Computed values

According to DFT-HSE06, γ-CsPbI3 (space group Pnma) (remark: without LO-TO splitting) has a maximum zone-center phonon frequency (no LO-TO splitting) of 115 1/cm.

According to DFT-HSE06, CsKSe (space group F-43m) has a calculated min. direct gap of 3.093 eV.

According to DFT-r2SCAN, CaRh₃SiGe (space group P6̄m2) has an electronic DOS in a window of about ±0.2 eV centered on the Fermi energy of 0.339 states/eV per atom, an isotropically averaged Drude plasma energy of 5.114 eV, a basal-plane Drude plasma energy ħω_p of 3.009 eV, a c-axis Drude plasma frequency of 7.769 eV, an orientation-averaged ρλ product of 14.32 10⁻¹⁶ Ω m² and an in-plane ρλ product of 32.96 10⁻¹⁶ Ω m².

According to MACE-MPA-0 (machine-learned potential), Pd₆Ag₃AuSn₂ (space group Cm) has a cell volume per atom of 17 Å³ per atom.